B at the transition state for diffusion into the stepped Ru(101̄5) surface, 1.0 B atoms/nm², between its most stable site up to 2.15 Å deep and that 2.15 to 4.3 Å deep by rev-vdW-DF2 → height of B above the clean surface's top atoms -4.12 Å, distance from B to the nearest Ru 1.88 Å, Bader charge of B 0.62 e